r²SCAN run on Zr2TiAuO in P4/mmm finished: ⟨q_Bader⟩(Zr) = 1.43 e, ⟨q_Bader⟩(Ti) = 1.04 e, ⟨q_Bader⟩(Au) = -2.32 e, ⟨q_Bader⟩(O) = -1.58 e
r²SCAN run on Pt12In3Al in P4/mmm finished: unscreened free-carrier plasma energy ħω_p = 4.37 eV, minimum unscreened ħω_p over polarizations = 3.90 eV, first (lowest) plasmon energy = 22.81 eV, solar absorptance at zero transmittance = 39 %, daylight transmittance of a 10 nm film = 11 %, hyperbolic bandwidth = 0.00 eV
r2SCAN+rVV10 run on Ba2PtSb3 in Fmmm finished: formation energy per atom = -0.94 eV atom⁻¹
r²SCAN run on IrLa6Mg23 in Fm-3m finished: imaginary part of the interband dielectric function at 0.5 eV = 83, imaginary part of the interband dielectric function at 0.75 eV = 77, imaginary part of the interband dielectric function at 1 eV = 58, imaginary part of the interband dielectric function at 1.25 eV = 38, imaginary part of the interband dielectric function at 1.5 eV = 32, imaginary part of the interband dielectric function at 2 eV = 19
r²SCAN run on CuRhSe4Sn in Imma finished: energy separation between the two highest valence bands = 0.00 eV
r²SCAN run on Pr6Fe13Pb in I4/mcm finished: minimum Fe–Fe interatomic distance = 2.43 Å, shortest Pr–Fe bond length = 3.09 Å, shortest Pr–Pb bond length = 3.42 Å
r²SCAN run on PdPtAu2Sn6 in P21/c finished: V/N = 22.8 Å³ per atom
r²SCAN run on BiCZr3 in Cmcm finished: imaginary part of the interband dielectric function at 3 eV = 12, imaginary part of the interband dielectric function at 5 eV = 11
r2SCAN+U run on Cs2F6NaTi in C2/m finished: splitting between the top valence band and the next same-spin band = 0.07 eV
r²SCAN run on Cs4Cd3F10 in I4/mmm finished: hull distance = 0.0 meV atom⁻¹, cohesive energy = 3.62 eV atom⁻¹, ρ = 5.37 g/cm³
HSE run on Ba2LuCu3O7 in Pmmm finished: maximum absolute local magnetic moment on Cu (atomic-sphere integration) = 0.66 Bohr magnetons
r²SCAN run on O6PdPtTe in P-31c finished: magnetic moment = 0.00 μB/atom